polar orthorhombic (Pca21) HfO2 with Sc on 12.5% of the cation sites and Nb on 12.5% of the cation sites, stress-free, one quasi-random Hf24Sc4Nb4O64 cell, uniform polarization reversal through the tetragonal structure by DFT-r2SCAN (remark: the same calculation in r2SCAN+rVV10 missed its lab check; real films switch at far lower fields) -> intrinsic Ec from the steepest slope of the path (forward) 13.5 MV/cm, backward intrinsic coercive field (maximum-slope estimate from the switching path) 15.5 MV/cm
polar orthorhombic ZrO₂ (space group 29) with cation-site In at 6.25% and compensating O vacancies on 1.56% of the O sublattice, 0 GPa, one Zr₃₀In₂O₆₃ quasirandom supercell, spatially uniform +P to −P switching, cross-plane oxygen motion through Pbcm by r2SCAN+rVV10 (remark: this method missed its lab check; real films switch at far lower fields) -> intrinsic Ec from the steepest slope of the path (forward) 16.5 MV/cm, backward intrinsic coercive field (maximum-slope estimate from the switching path) 14.5 MV/cm